DFT results

Compound & Symmetry & System & measured & Theory & Result \\
\hline
rock-salt cadmium sulfide & Fm-3m, #225 & (1 1 0) face, film thickness 9.5 Å & - & PBEsol & average nearest-neighbor distance ⟨dNN⟩ 2.622 angstrom; slab thickness d between the centres of the outermost atoms 7.646 angstrom; shortest interatomic distance 2.582 angstrom \\
4H-zinc sulfide & - & (11-20) face, film thickness 7.7 Å & bulk ZnS (4H, P63mc): band gap 3.85 eV & RPBE & theoretical lowest direct bandgap 3.057 eV \\